Simulation summary

We ran r2SCAN on AgTe3 (Im-3m) and found that its unit-cell parameter a is 6.111 Å, its theoretical density is 7.140 g/cm^3, its average nearest-neighbor distance is 3.056 Å and its average bond length from Te to its 6 closest atoms is 3.056 Å. We ran rVV10 on a neutral Au vacancy in AuSb2GaTe5 (P3m1) (36-atom cell) and found that its average outward movement of the atoms coordinating the defect site is 0.018 Å and its largest displacement of a host atom is 0.196 Å. We ran LDA on the (010) In2STe2 surface (Cm) (8.5 Å film) and found that its CBM depth below vacuum is 4.37 eV. We ran MACE-MPA-0 (machine-learned potential) on C3Si12Sn (P3m1) and found that its single-crystal elastic constant C44 is 29.95 GPa, its highest zone-center phonon frequency of the computed cell is 581.3 cm⁻¹ and its energy relative to the composition-weighted average of SnSi3 and CSi3 in their P3m1 forms is 56.37 meV atom⁻¹. When a neutral Ga vacancy (VGa) in α-Ga2O3 (R-3c) (40-atom cell, Ga-rich) is calculated with PBE, the ΔEf is 8.64 eV. We ran PW91 on a substitutional Cu impurity at the Mg site (CuMg) (site 3 of 3) in Mg5O6Zn (Cmmm) (1 in 20) and found that its total magnetization of the cell is 1 μ_B and its largest atomic spin magnetic moment is 0.578 μ_B. We ran HSE06@PBE on wurtzite ZnSe (P63mc) and found that its theoretical Eg is 2.18 eV. Measurements on it find a band gap of 2.8 eV (wurtzite, 300 K, direct). When ilmenite CdO3Sn (R-3) is calculated with PET-OMAD-S+D3(BJ) (machine-learned potential), the mean atomic volume is 12.8 Å^3/atom.